We ran DFT-HSE06 on a substitutional Mg impurity at the Bi site (5-fold site) in UBi$_2$ (P4/nmm) (x_Mg = 6.25%) (remark: not the ground state) and found that its near-Fermi-level density of states (DOS, window half-width ≈ 0.4 eV) is 0.468 states/eV per atom, its near-E$_F$ spin polarization is 22.11 %, its net spin magnetization integrated over the cell is 19.89 μ_B and its max. atomic spin moment m$_s$ is 2.602 μ_B.